* Ti at the coincidence interface of Cu(111) with two sheets of 2H-MoS2, 1 solute per 1.04 nm², 19:12 surface unit cell match, twist angle 6.6°, MoS2 strain -0.2% and -0.2%: rev-vdW-DF2 (remark: the same calculation in r2SCAN missed its lab check; an idealized interface, with no sites tried inside the MoS2) Rice-Wang change in the work of separation per solute atom (negative if embrittling) (solute on the Cu fracture surface) 0.40 eV
* beta-Ga2O3 (C2/m), Li on Ga's site next to a vacancy of O, charge +1, spin 1/2, on the Ga site with 4 O at a mean 1.84 Å and the O site with 3 Ga at a mean 1.91 Å, about C1 symmetry, nucleus: Ga with 4 O at 1.83 to 1.89 Å, 1.89 Å from the atom with the most spin: PBEsol on HSE06 geometries net spin on the atom (in its Voronoi cell) -0.004 electrons
* amorphous In-Ga-Zn oxide (In:Ga:Zn = 3:1:2), H atom (of a hydroxyl; nearest O at 0.972 and 2.18 Å; its O has Zn at 1.88 Å (which has 4 O), Zn at 1.97 Å (5 O)) at interstitial H (charge +1; as a hydroxyl; nearest metals Zn at 2.3 Å, Zn at 2.5 Å, Zn at 2.8 Å, Ga at 3.1 Å and Zn at 3.1 Å): HSE06 on r2SCAN geometries (remark: such values missed their lab check, which had only other elements; a learned potential made the glass) quadrupole coupling C_Q of ²H 0.281 MHz, field-gradient asymmetry η 0.05
* a-InGaZnO4 model prepared by cooling at 3 K/ps, O atom (bonded to 1 In and 2 Ga; 3.50 Å from the defect) at an O vacancy holding one H (charge -1; as H on metal; the missing O was bonded to 1 In, 1 Ga and 1 Zn; nearest metals Ga at 1.6 Å, In at 1.9 Å, Zn at 1.9 Å, Ga at 3.2 Å and In at 3.5 Å): LAK on r2SCAN geometries (remark: such values missed their lab check; a learned potential made the glass; metals trap two of the electrons, and in HSE06 such forms are almost never as stable as charge +1; includes a lasting rearrangement of the glass) quadrupole coupling C_Q of ¹⁷O 3.89 MHz
* Ga-Zn-O in the amorphous phase (Ga:Zn at. ratio 5:1), O atom (bonded to 2 Ga and 1 Zn at 1.92 to 1.96 Å), non-defective cell, melt-quench realization 4: HSE06 on r2SCAN geometries (remark: such values missed their lab check; a learned potential made the glass; the sign means little, as η is near 1) quadrupole coupling C_Q of ¹⁷O 3.61 MHz
* the reaction Ti(N(CH3)2)2Cl2* + Si* → Ti(N(CH3)2)2Cl* + SiCl* on Si/Ti-terminated Ti5Si3(0001): rev-vdW-DF2 (remark: this method missed its lab check; the program warned about an electronic state; the barrier may be far too high, as the path may not begin at the reactant's lowest pose; only an estimate, as no saddle converged) activation barrier from the separately adsorbed reactants 0.92 eV
* baddeleyite-type HfO2, complex formed by the nitrogen interstitial and a tin dopant on a hafnium site (N(i)–Sn(Hf)), spin-1/2 center with charge +2 and roughly C1 symmetry: DD-PBE0 on HSE06 geometries net spin on all the Hf atoms 0.01 electrons, net spin on all the N atoms 0.66 electrons, net spin on all the O atoms 0.33 electrons, net spin on all the Sn atoms 0.00 electrons
* rearranged form of bare monoclinic ZrO2(001), after replacing 8.4 O per nm² by S, lateral cell area of 1.07 nm²: HSE06//r2SCAN+rVV10 (remark: a rebuilt layer, which a real surface needn't reach) shift of the vacuum level from the unmodified surface (against the potential deep in the slab) 0.94 eV
* gaseous RhH2I(PF3)3: ωB97X-D3(BJ) dipole moment 3.09 D
* corner-site SiF-Si bond of a Si10 cluster model of H-terminated Si(111), oxidized in water by HO2⁻, reactants plus 3 explicit H2O, etchant conc. 1 M, multistep oxidative route: ωB97M-V/C-PCM//B3LYP-D4 (remark: this method missed its lab check) Gibbs energy barrier at 25 °C (largest rise from the reactants or any minimum reached first, even off the path) 56.2 kJ/mol, log10 of the Eyring rate per bond in s⁻¹ (25 °C, 1 mol/L of etchant) 2.9
* C1 Ta2 (No. 164), niobium diffusion via vacancies, substituting for Ta, as a complex with a vacant Ta site: PBEsol on r2SCAN geometries (remark: not checked against measurements) solute-vacancy binding energy (positive if they attract) 0.07 eV
* gaseous Se(NEtMe)(OH), name: (ethylmethylamido)(hydroxo)selenium: G0W0@ωB97X-D3(BJ)//ωB97X-D3(BJ) binding energy of occupied level 13 (counted from the highest, with levels of like energy grouped) 16.9 eV, binding energy of occupied level 14 (counted from the highest, with levels of like energy grouped) 19.2 eV